First-principles data

Q: What does r²SCAN give for WMoRh2 in P4/mmm?
A: The C13 is 200.0 GPa, the C33 is 504.3 GPa, the C44 is 194.8 GPa, the νH is 0.275, the speed of sound (longitudinal, polycrystalline) is 6.121 km/s and the transverse acoustic velocity vT in polycrystalline form is 3.410 km/s.

Q: What does PBEsol give for CaCu2SiS4 in No. 121?
A: The C13 is 64.51 GPa, the C33 is 60.83 GPa, the C44 is 24.69 GPa, the νH is 0.392, the speed of sound (longitudinal, polycrystalline) is 5.089 km/s and the transverse acoustic velocity vT in polycrystalline form is 2.144 km/s.

Task: estimate the vdW-DF3-opt2 result for VRu2Zn in P4/mmm.
Answer: C13 185.2 GPa, C33 284.6 GPa, C44 93.06 GPa, νH 0.328, speed of sound (longitudinal, polycrystalline) 5.954 km/s and transverse acoustic velocity vT in polycrystalline form 3.013 km/s

Task: estimate the PBEsol+D4 result for KAlSbH in No. 160.
Answer: C13 10.06 GPa, C33 44.32 GPa, C44 11.87 GPa, νH 0.253, speed of sound (longitudinal, polycrystalline) 4.045 km/s and transverse acoustic velocity vT in polycrystalline form 2.326 km/s

Q: What does rVV10 give for Zr3S2Se4 in No. 146?
A: The C13 is 11.46 GPa, the C33 is 42.80 GPa, the C44 is 10.54 GPa and the νH is 0.240.

Task: estimate the SOGGA result for ZrAgAl intermetallic in No. 187.
Answer: C13 85.33 GPa, C33 150.1 GPa, C44 68.56 GPa, νH 0.274, speed of sound (longitudinal, polycrystalline) 5.448 km/s and transverse acoustic velocity vT in polycrystalline form 3.039 km/s

Q: What does PBEsol give for BaCa2Sb2 (barium calcium antimonide) in No. 164?
A: The C13 is 22.59 GPa, the C33 is 39.44 GPa, the C44 is 24.85 GPa, the νH is 0.269, the speed of sound (longitudinal, polycrystalline) is 3.684 km/s and the transverse acoustic velocity vT in polycrystalline form is 2.071 km/s.

Q: What does HSE06+D3(BJ) give for LaBiO2I2 in No. 99?
A: The C13 is 22.63 GPa, the C33 is 33.83 GPa, the C44 is 19.37 GPa and the νH is 0.234.

Task: estimate the HSE06 result for Mn2Sn in I4/mmm (remark: doubtful: it relaxed to a cell whose proportions differ from the given one's by over 8%).
Answer: C13 60.90 GPa, C33 82.09 GPa, C44 60.28 GPa, maximum local spin moment 4.032 μB and νH 0.302

Task: estimate the BEEF-vdW result for Cs2PbCl2At2 in No. 139.
Answer: C13 4.16 GPa, C33 19.43 GPa, C44 2.32 GPa and νH 0.305

Task: estimate the HSE06 result for AgCu intermetallic in No. 166.
Answer: C13 73.98 GPa, C33 167.5 GPa, C44 34.82 GPa, νH 0.356, speed of sound (longitudinal, polycrystalline) 3.928 km/s and transverse acoustic velocity vT in polycrystalline form 1.856 km/s

Task: estimate the PBEsol result for HfTaN (hafnium tantalum nitride) in No. 156.
Answer: C13 138.7 GPa, C33 461.1 GPa, C44 128.7 GPa, direction-averaged ωp 3.384 eV, in-plane Drude plasma frequency 3.099 eV and Drude plasma energy ħω_p along the c axis 3.892 eV

Task: estimate the HSE06 result for ZnGeN2 in I-42d.
Answer: C13 150.5 GPa, C33 266.1 GPa, C44 153.1 GPa, νH 0.264, speed of sound (longitudinal, polycrystalline) 7.346 km/s and transverse acoustic velocity vT in polycrystalline form 4.160 km/s

Q: What does PBEsol give for NiCuPb2 intermetallic in No. 164?
A: The C13 is 70.24 GPa, the C33 is 131.9 GPa, the C44 is 50.45 GPa, the νH is 0.326, the speed of sound (longitudinal, polycrystalline) is 3.393 km/s and the transverse acoustic velocity vT in polycrystalline form is 1.723 km/s.

Q: What does PBEsol give for Zr2AuAg intermetallic in No. 99?
A: The C13 is 107.0 GPa, the C33 is 189.8 GPa, the C44 is 80.65 GPa, the direction-averaged ωp is 4.421 eV, the in-plane Drude plasma frequency is 4.529 eV and the Drude plasma energy ħω_p along the c axis is 4.195 eV.

Task: estimate the HSE06 result for Ba2AuCu intermetallic in No. 160.
Answer: C13 7.62 GPa, C33 22.46 GPa, C44 4.30 GPa, νH 0.308, speed of sound (longitudinal, polycrystalline) 2.249 km/s and transverse acoustic velocity vT in polycrystalline form 1.184 km/s